Simulation summary

1. MgCd$_4$S$_3$Te$_2$ (space group No. 160), lattice parameters set to MgZn$_4$S$_3$Te$_2$ values: r²SCAN (remark: without LO-TO splitting) highest optical phonon frequency at Γ 386 cm^-1
2. TlGaSSe (space group No. 12): rVV10 (remark: without LO-TO splitting) highest optical phonon frequency at Γ 282 cm^-1
3. LaBiAl$_2$O$_6$ (space group No. 146), biaxial ε$_∥$ = +1%, (0001) plane: r²SCAN (remark: without LO-TO splitting) highest optical phonon frequency at Γ 734 cm^-1
4. In3AlAs2Sb2 (space group P3m1), +1% uniaxial strain along [0001]: PBEsol (remark: without LO-TO splitting) highest optical phonon frequency at Γ 323 cm^-1
5. SrBi2O4 (space group R-3m), +1.5% uniaxial strain along [11-20]: CHGNet 0.3.0+D3(BJ) (machine-learned potential) (remark: without LO-TO splitting) highest optical phonon frequency at Γ 628 cm^-1
6. Au3NbSe2Te2 (space group Cmm2): SevenNet-0 (machine-learned potential) (remark: without LO-TO splitting) highest optical phonon frequency at Γ 242 cm^-1
7. Zr2PbGeS6Se2 (space group Cm), +1% biaxial strain in the (100) plane: rVV10 (remark: without LO-TO splitting) highest optical phonon frequency at Γ 494 cm^-1
8. Cu$_2$SiSeS$_3$ (space group No. 1): PBEsol (remark: without LO-TO splitting) highest optical phonon frequency at Γ 484 cm^-1